Computed values

When ordered Sn₀.₅Si₀.₅C (No. 156) (-1.5% biaxial strain in the (0001) plane) is calculated with MACE-MPA-0 (machine-learned potential), the lowest optical phonon at the zone centre (negative if imaginary) is 159.0 cm⁻¹.
We ran SevenNet-l3i5 (machine-learned potential) on Au₅As (No. 155) and found that its lowest optical phonon at the zone centre (negative if imaginary) is -55.84 cm⁻¹.
When Fe₄Co₃Pt (No. 123) is calculated with PET-OMat-S (machine-learned potential), the lowest optical phonon at the zone centre (negative if imaginary) is 109.1 cm⁻¹.
When rock-salt NaF (No. 225) (+1% uniaxial strain along [110]) is calculated with DFT-PBE, the lowest optical phonon at the zone centre (negative if imaginary) is 218.0 cm⁻¹.
We ran PET-OMAD-S+D3(BJ) (machine-learned potential) on BiSbSe2Te (R3m) (+2.4% biaxial strain in the (0001) plane, other dimensions held) and found that its lowest optical phonon at the zone centre (negative if imaginary) is 48.77 cm⁻¹.
We ran DFT (LDA) on wurtzite GaSb and found that its lowest optical phonon at the zone centre (negative if imaginary) is 35.98 cm⁻¹.
When Ba₂SnPbO₆ (No. 123) is calculated with SevenNet-l3i5 (machine-learned potential), the lowest optical phonon at the zone centre (negative if imaginary) is 70.46 cm⁻¹.
When γ-GaSe (R3m) (+3% biaxial strain in the (0001) plane, other dimensions held) is calculated with PBE+D3(BJ), the lowest optical phonon at the zone centre (negative if imaginary) is 54.67 cm⁻¹.
We ran PET-OMat-S (machine-learned potential) on hcp Cu and found that its lowest optical phonon at the zone centre (negative if imaginary) is 101.6 cm⁻¹.
When MoSiC₂ (No. 156) (+2% biaxial strain in the (10-10) plane) is calculated with PET-MAD-S 1.6 (machine-learned potential), the lowest optical phonon at the zone centre (negative if imaginary) is 164.4 cm⁻¹.
We ran CHGNet 0.3.0 (machine-learned potential) on RhPt₂ (No. 164) (+2.25% biaxial strain in the (0001) plane, other dimensions held) and found that its lowest optical phonon at the zone centre (negative if imaginary) is 29.39 cm⁻¹.
When 2H-SiC (P63mc) (-1% uniaxial strain along [11-20]) is calculated with SevenNet-l3i5 (machine-learned potential), the lowest optical phonon at the zone centre (negative if imaginary) is 235.7 cm⁻¹.